DFT results

In₂S₅ [Cc], mobile holes (h⁺) by HSE06 + SOC => Seebeck coefficient at 900 K (doping 1e+18 per cm³) 749 μV/K, Seebeck coefficient at 900 K (doping 1e+19 per cm³) 550 μV/K, Seebeck coefficient at 900 K (doping 1e+20 per cm³) 352 μV/K, Seebeck coefficient at 900 K (doping 1e+21 per cm³) 154 μV/K
MgHgTe2 [P-4m2], holes by r2SCAN + SOC (remark: The undoped crystal's own electrons and holes change the coefficient by 10 μV/K or more up to 10¹⁸ per cm³ at 900 K, and the second set's often at heavier doping and lower temperature too. Those values hang on the gap, and on giving electrons and holes the same relaxation time. r2SCAN usually makes a gap too narrow. HSE06 gives these bands a gap of 1.13 eV) => Seebeck coefficient at 900 K (doping 1e+18 per cm³) 527 μV/K, Seebeck coefficient at 900 K (doping 1e+19 per cm³) 450 μV/K, Seebeck coefficient at 900 K (doping 1e+20 per cm³) 260 μV/K, Seebeck coefficient at 900 K (doping 1e+21 per cm³) 109 μV/K